Computed values

We ran r2SCAN+rVV10 on the band of the C-C stretch of CH bonded to two C and Ru (mixed with the bend of CH bonded to two C and Ru; the lower in wavenumber of 2 such; 2 modes per cell) at the reacting site after the step O-H* + Ru(EtCp)2 → O-Ru(EtCp)* + EtCpH on hydroxyl-covered (0001) face of alpha-Al2O3 with 15.3 bridged OH groups/nm² (1.4 nm² supercell) (remark: not checked against measurements; the product may have lower forms) and found that its infrared intensity (per cell, field normal to the surface) is 0.3 km/mol.
We ran r2SCAN+rVV10 on an MFM capacitor at V = 0 (film: Pca21 Hf0.5Zr0.5O2 (111), both electrodes: Ru (0001)) (6 cation planes thick, ordered alloy, hcp Ru strained to fit the film, abrupt single-domain model, polarization counted from cubic fluorite, with V in place of all the outermost cations and 1/2 O added for each outermost cation at its top interface, polarized toward the top interface) (remark: not checked against measurements; the film became distorted at an interface) and found that its out-of-plane zero-field polarization of the structure in the film's middle (counted from cubic fluorite) is 41.6 μC/cm², its out-of-plane strain in the film's middle (relative to the bulk at the same in-plane lattice) is -0.2 % and its mean out-of-plane polar cation-anion offset in the bulk is 0.17 Å.
We ran optB86b-vdW on r2SCAN geometries on vacancy-mediated migration of In in NbSi2 (P6222, hexagonal) (on the Si sublattice, in a pair with one Si vacancy) (remark: the same calculation in r2SCAN missed its lab check) and found that its activation energy of diffusion at a fixed vacancy concentration is 0.64 eV.
When Al0.75Sc0.25N:Si,C (layered hexagonal, planarity enforced, Si = 2.08% of cations, C = 2.08% of anions) (fully relaxed Al35Sc12SiCN47 supercell, one special quasi-random structure) is calculated with DFT-r2SCAN (remark: not checked against measurements), the lattice constant a is 3.392 Å and the lattice constant c is 4.272 Å.
When Ga on the Si site next to Ga on the Si site (Ga_Si–Ga_Si) in α-quartz SiO2 (lowest-energy configuration for each charge state) is calculated with DD-r2SCAN (remark: the supercell may bias an open shell's anisotropy; not checked against measurements), the slope of the formation energy with tensile biaxial strain in the (001) plane (charge -1, Fermi level at the valence band top) is -93 meV/%, the slope of the formation energy with tensile strain under uniaxial stress along [100] (charge -1, Fermi level at the valence band top, minimum over orientations) is -58 meV/% and the slope of the formation energy with tensile strain under uniaxial stress along [100] (charge -1, Fermi level at the valence band top, maximum over orientations) is -27 meV/%.
We ran transition-state theory with Eckart tunneling on PW6B95-D3(BJ)//ωB97X-D3(BJ) on the gas-phase ligand exchange SiH3N(CH3)2 + SnCl4 → SiH2ClN(CH3)2 + SnHCl3 (remark: not checked against measurements) and found that its log10 of the rate constant in cm³ molecule⁻¹ s⁻¹ (100 °C, high-pressure limit) is -26.1, its log10 of the rate constant in cm³ molecule⁻¹ s⁻¹ (200 °C, high-pressure limit) is -23.7, its log10 of the rate constant in cm³ molecule⁻¹ s⁻¹ (300 °C, high-pressure limit) is -22.2 and its log10 of the rate constant in cm³ molecule⁻¹ s⁻¹ (400 °C, high-pressure limit) is -21.1.
When substitutional Se next to a Ni interstitial defect (Se_Si–Ni_i) in diamond cubic Si (Fd-3m, cubic) (charge +1, spin 1/2, about Cs symmetry, nucleus: Si with 3 Si at 2.33 to 2.34 Å and 1 Se at 2.49 Å, with the most spin) is calculated with DD-PBE0 on HSE06 geometries (remark: probably depends on the cell's size; the isotropic part lacks core polarization), the isotropic ²⁹Si hyperfine coupling a is -25.3 MHz and the axial ²⁹Si hyperfine coupling b (A∥ = a + 2b) is -14.6 MHz.
We ran HSE06 on r2SCAN geometries on Al-substituted InSb (F-43m, 3.12% Al occupancy on the In site, 4.5×10²⁰ cm⁻³) (neutral dopant repeated periodically, cell clamped at the dopant-free r2SCAN+rVV10 lattice, SO coupling ignored) (remark: not checked against measurements) and found that its dopant scattering potential for electrons (rms matrix element times cell volume, between states 0.83 Å⁻¹ apart and 0.74 eV from the band edge) is 33 eV Å³.